PW6B95-D3(BJ)//ωB97X-D3(BJ) gives the oxidative addition reaction [Ru(tmm)(CO)₂] + PH₃ → [RuH(PH₂)(tmm)(CO)₂] in the gas phase (tmm: trimethylenemethane) (remark: the same calculation in ωB97M-V missed its lab check on transition metals' reaction enthalpies; a species has a lower, rearranged form; a species is a high-lying triplet, not what would really form) a ΔH of reaction at 298 K of 95.7 kJ/mol.
r2SCAN-D4//ωB97X-D3(BJ) gives the gas-phase oxidative addition Ru(Me-amd)2(CO) + N2H4 → Ru(Me-amd)2(NH2)2(CO) (Me-amd: N,N'-dimethylacetamidinate) (remark: the same calculation in ωB97M-V missed its lab check on transition metals' reaction enthalpies; a species has a lower, rearranged form) a ΔH of reaction at 298 K of -50.7 kJ/mol.
r2SCAN-D4//ωB97X-D3(BJ) predicts that the gas-phase protolysis WH2Cp2 + CH3SH → WH(CH3S)Cp2 + H2 (remark: the same calculation in ωB97M-V missed its lab check on transition metals' reaction enthalpies) has a ΔH of reaction at 298 K of -31.6 kJ/mol.
ωB97M-V//ωB97X-D3(BJ) gives the gas-phase protolysis Cu(iPr-amd) + (CH3)3CNH2 → Cu((CH3)3CNH) + HiPr-amd (HiPr-amd: N,N'-diisopropylacetamidine, iPr-amd: N,N'-diisopropylacetamidinate) (remark: this method missed its lab check on transition metals' reaction enthalpies) a ΔH of reaction at 298 K of 69.0 kJ/mol, a reaction Gibbs free energy (T = 100 °C, p = 1 bar) of 62.2 kJ/mol, a reaction Gibbs free energy (T = 200 °C, p = 1 bar) of 60.4 kJ/mol, a reaction Gibbs free energy (T = 300 °C, p = 1 bar) of 58.6 kJ/mol and a reaction Gibbs free energy (T = 400 °C, p = 1 bar) of 56.8 kJ/mol.
r2SCAN-D4//ωB97X-D3(BJ) predicts that the gas-phase abstraction NbH3Cp2 + O → NbH2Cp2 + OH (remark: the same calculation in ωB97M-V missed its lab check on transition metals' reaction enthalpies) has a ΔH of reaction at 298 K of -181.7 kJ/mol.
r2SCAN-D4//ωB97X-D3(BJ) gives vapor-phase GeH₂ insertion into a bond of SiCl₄ producing GeH₂ClSiCl₃ a ΔH of reaction at 298 K of -166.6 kJ/mol.
CCSD(T)//ωB97X-D3(BJ) gives the gas-phase reaction YCl₃ + HI → YCl₂I + HCl (remark: the same calculation in ωB97M-V missed its lab check on transition metals' reaction enthalpies) a ΔH of reaction at 298 K of 5.7 kJ/mol.
PW6B95-D3(BJ)//ωB97X-D3(BJ) gives the gas-phase silylation Ti(CH3)2Cp2 + SiH4 → Ti(SiH3)(CH3)Cp2 + CH4 (remark: not checked against measurements) a ΔH of reaction at 298 K of -69.7 kJ/mol.
r2SCAN-D4//ωB97X-D3(BJ) predicts that the gas-phase oxidative addition Ir(C2H4)Cp + Cl2 → Ir(C2H4)CpCl2 (remark: the same calculation in ωB97M-V missed its lab check on transition metals' reaction enthalpies) has a ΔH of reaction at 298 K of -372.0 kJ/mol.
PW6B95-D3(BJ)//ωB97X-D3(BJ) predicts that the gas-phase ligand exchange NiCl2 + Si(CH3)3(N(CH3)2) → Ni(N(CH3)2)Cl + SiCl(CH3)3 (remark: not checked against measurements) has a ΔH of reaction at 298 K of -4.1 kJ/mol.
r2SCAN-D4//ωB97X-D3(BJ) predicts that the gas-phase ligand-exchange reaction SiH₂I₂ + In(CH₃)₃ → SiHI₂CH₃ + InH(CH₃)₂ (remark: not checked against measurements) has a ΔH of reaction at 298 K of -38.1 kJ/mol.
ωB97M-V//ωB97X-D3(BJ) predicts that the gas-phase ligand-exchange reaction WO₂Cl₂ + SiH(CH₃)₃ → WH(O)₂Cl + SiCl(CH₃)₃ (remark: not checked against measurements) has a ΔH of reaction at 298 K of 6.5 kJ/mol, a reaction Gibbs free energy (T = 100 °C, p = 1 bar) of 3.4 kJ/mol, a reaction Gibbs free energy (T = 200 °C, p = 1 bar) of 2.5 kJ/mol, a reaction Gibbs free energy (T = 300 °C, p = 1 bar) of 1.5 kJ/mol and a reaction Gibbs free energy (T = 400 °C, p = 1 bar) of 0.5 kJ/mol.
PBE0-D3(BJ)//ωB97X-D3(BJ) predicts that the gas-phase ligand-exchange reaction TiH₂F₂ + AlH₃ → TiH₃F + AlH₂F (remark: not checked against measurements) has a ΔH of reaction at 298 K of 50.1 kJ/mol.
CCSD(T)//ωB97X-D3(BJ) predicts that the gas-phase oxidative addition Co(CH2CHCH2)(CO)2 + NH3 → CoH(CH2CHCH2)(NH2)(CO)2 (remark: the same calculation in ωB97M-V missed its lab check on transition metals' reaction enthalpies; a large T1 diagnostic; a species has a lower, rearranged form; the path may end in a higher isomer of the product) has a ΔH of reaction at 298 K of 84.6 kJ/mol.
r2SCAN-D4//ωB97X-D3(BJ) gives the gas-phase protolysis Ni(CH2CHCH2)Cp + PH3 → Ni(CH2CHCH2)(PH2) + CpH (remark: the same calculation in ωB97M-V missed its lab check on transition metals' reaction enthalpies) a ΔH of reaction at 298 K of 136.5 kJ/mol.
ωB97M-V//ωB97X-D3(BJ) gives the gas-phase oxidative addition Mo(EtCp)2 + HI → MoH(EtCp)2I (remark: this method missed its lab check on transition metals' reaction enthalpies) a ΔH of reaction at 298 K of -187.0 kJ/mol, a reaction Gibbs free energy (T = 100 °C, p = 1 bar) of -121.7 kJ/mol, a reaction Gibbs free energy (T = 200 °C, p = 1 bar) of -103.9 kJ/mol, a reaction Gibbs free energy (T = 300 °C, p = 1 bar) of -86.0 kJ/mol and a reaction Gibbs free energy (T = 400 °C, p = 1 bar) of -68.3 kJ/mol.
r2SCAN-D4//ωB97X-D3(BJ) gives the gas-phase reaction SiHCl₂F + HF → SiHClF₂ + HCl a ΔH of reaction at 298 K of -55.6 kJ/mol.
PBE0-D3(BJ)//ωB97X-D3(BJ) predicts that the gas-phase reaction GeH₄ + (CH₃)₂NNH₂ → GeH₃NHN(CH₃)₂ + H₂ has a ΔH of reaction at 298 K of 13.1 kJ/mol.
PW6B95-D3(BJ)//ωB97X-D3(BJ) predicts that the gas-phase reaction Sn(CH₃)₂F₂ + HF → Sn(CH₃)F₃ + CH₄ has a ΔH of reaction at 298 K of -64.3 kJ/mol.
r2SCAN-D4//ωB97X-D3(BJ) predicts that the gas-phase ligand-exchange reaction BH₂CH₃ + SiH₄ → BH₃ + SiH₃CH₃ (remark: not checked against measurements) has a ΔH of reaction at 298 K of 18.1 kJ/mol.
PBE0-D3(BJ)//ωB97X-D3(BJ) gives the gas-phase protolysis Ru(Me-amd)2(CO)2 + HCOOH → Ru(Me-amd)(HCOO)(CO)2 + HMe-amd (HMe-amd: N,N'-dimethylacetamidine, Me-amd: N,N'-dimethylacetamidinate) (remark: the same calculation in ωB97M-V missed its lab check on transition metals' reaction enthalpies) a ΔH of reaction at 298 K of 11.4 kJ/mol.
ωB97M-V//ωB97X-D3(BJ) predicts that the gas-phase ligand exchange Pt(CH₃)₂(1,5-cyclooctadiene) + SiCl₄ → Pt(CH₃)(1,5-cyclooctadiene)Cl + SiCl₃CH₃ (cod: 1,5-cyclooctadiene) (remark: not checked against measurements) has a ΔH of reaction at 298 K of -52.2 kJ/mol, a reaction Gibbs free energy (T = 100 °C, p = 1 bar) of -58.6 kJ/mol, a reaction Gibbs free energy (T = 200 °C, p = 1 bar) of -60.2 kJ/mol, a reaction Gibbs free energy (T = 300 °C, p = 1 bar) of -61.7 kJ/mol and a reaction Gibbs free energy (T = 400 °C, p = 1 bar) of -63.3 kJ/mol.
PW6B95-D3(BJ)//ωB97X-D3(BJ) gives the gas-phase silylation NbCp(CO)4 + SiH4 → Nb(SiH3)(CO)4 + CpH (remark: not checked against measurements; an atom bridges the metal and another atom in the product) a ΔH of reaction at 298 K of 253.6 kJ/mol.
PBE0-D3(BJ)//ωB97X-D3(BJ) predicts that the gas-phase ligand exchange Ni(tmeda)Cl2 + AlI3 → Ni(tmeda)ClI + AlClI2 (tmeda: tetramethylethylenediamine) (remark: not checked against measurements) has a ΔH of reaction at 298 K of -25.3 kJ/mol.
PW6B95-D3(BJ)//ωB97X-D3(BJ) gives the gas-phase ligand exchange TaCp(CO)4 + AlCl3 → TaCl(CO)4 + AlCpCl2 (remark: not checked against measurements) a ΔH of reaction at 298 K of 138.9 kJ/mol.
PW6B95-D3(BJ)//ωB97X-D3(BJ) gives the gas-phase ligand exchange CpIr(COD) + CH₃OH → Ir(CH₃O)(COD) + CpH (cod: 1,5-cyclooctadiene) (remark: the same calculation in ωB97M-V missed its lab check on transition metals' reaction enthalpies) a ΔH of reaction at 298 K of 185.6 kJ/mol.
PBE0-D3(BJ)//ωB97X-D3(BJ) predicts that the gas-phase ligand-exchange reaction WHCl₅ + SiH₄ → WH₂Cl₄ + SiH₃Cl (remark: not checked against measurements) has a ΔH of reaction at 298 K of -50.4 kJ/mol.
PW6B95-D3(BJ)//ωB97X-D3(BJ) gives the gas-phase reaction Si(CH₃)(OCH₃)₃ + CH₃OH → Si(OCH₃)₄ + CH₄ a ΔH of reaction at 298 K of -117.8 kJ/mol.
PW6B95-D3(BJ)//ωB97X-D3(BJ) gives the gas-phase ligand-exchange reaction WBr₅ + AlI₃ → WBr₄I + AlBrI₂ (remark: not checked against measurements; strong spin-orbit coupling is left out) a ΔH of reaction at 298 K of -10.3 kJ/mol.
PW6B95-D3(BJ)//ωB97X-D3(BJ) gives the gas-phase protolysis Cu(dmap)2 + CH3CH(CH3)OH → Cu(CH3CH(CH3)O)(dmap) + Hdmap (Hdmap: 1-dimethylamino-2-propanol, dmap: 1-dimethylamino-2-propoxide) (remark: the same calculation in ωB97M-V missed its lab check on transition metals' reaction enthalpies) a ΔH of reaction at 298 K of 82.5 kJ/mol.
r2SCAN-D4//ωB97X-D3(BJ) predicts that the gas-phase ligand-exchange reaction ScBr₃ + SiH₂Cl₂ → ScHBr₂ + SiHBrCl₂ (remark: not checked against measurements) has a ΔH of reaction at 298 K of 141.1 kJ/mol.
PBE0-D3(BJ)//ωB97X-D3(BJ) predicts that the gas-phase oxidative addition Mo(CO)5 + H2S → MoH(SH)(CO)5 (remark: the same calculation in ωB97M-V missed its lab check on transition metals' reaction enthalpies; the path may end in a higher isomer of the product) has a ΔH of reaction at 298 K of -36.3 kJ/mol.